Simulation summary

At the DD-PBE0 on HSE06 geometries level, Se at the C position (Se$_{\mathrm{C}}$) in 4H-carborundum (4H polytype, charge +1, spin 1/2, on the hexagonal site of C, about Cs symmetry, nucleus: C with 4 Si at 1.85 to 1.89 Å, 4.4 Å from the atom with the most spin, mean of 3 alike) shows a ¹³C Fermi contact term a of 21.2 MHz, an axial component b of the carbon-13 hyperfine tensor (A∥ = a + 2b) of 0.92 MHz and a Voronoi spin population of the atom of 0.011 electrons. At the DD-PBE0 on HSE06 geometries level, a Be substitutional (Be$_{\mathrm{C}}$) in diamond (carbon) (charge -1, spin 1/2, about C3v symmetry, nucleus: C with 3 C at 1.50 Å and 1 Be at 1.79 Å, with the most spin) shows a ¹³C Fermi contact term a of 105 MHz, an axial component b of the carbon-13 hyperfine tensor (A∥ = a + 2b) of 49.3 MHz and a Voronoi spin population of the atom of 0.406 electrons.